DFT results

Crystal & Method & Remark & Result \\
\hline
MoO$_2$F$_2$_ads + BH$_2$_ads → MoO$_2$F_ads + BH$_2$F_ads over Mo(110) & harmonic transition-state theory on rev-vdW-DF2 & this method missed its lab check on barriers; the saddle is only one stage's, and another may be higher; DFT didn't follow the whole path & log10 of the forward rate constant in s⁻¹ (200 °C, per site at unit coverages) 4.2; log10 of the forward rate constant in s⁻¹ (300 °C, per site at unit coverages) 5.6; log10 of the forward rate constant in s⁻¹ (400 °C, per site at unit coverages) 6.6; log10 of the backward rate constant in s⁻¹ (300 °C, per site at unit coverages) 5.8 \\
the reaction CH2NH* → CH2* + NH* on Ru(10-11) & harmonic transition-state theory on RPBE//rev-vdW-DF2 & - & log10 of the forward rate constant in s⁻¹ (200 °C) 1.4; log10 of the forward rate constant in s⁻¹ (300 °C) 3.6; log10 of the forward rate constant in s⁻¹ (400 °C) 5.1; log10 of the backward rate constant in s⁻¹ (300 °C, per site at unit coverages) -3.7; log10 of the reaction probability per collision from the gas (300 °C) -1.6 \\